Calculations on substitutional sulfur on the arsenic site (site 1 of 2) in Al5PAs2Sb2 (space group P1) (1-in-6 replacement) with PBE yield a substitution energy of 0.32 eV.